DFT results

LDA predicts that K3MgCuBiO6 in C2 (remark: doubtful: the run may have ended in a false, metastable or unconverged electronic or spin state) has a magnetic moment of 0.00 μB per atom.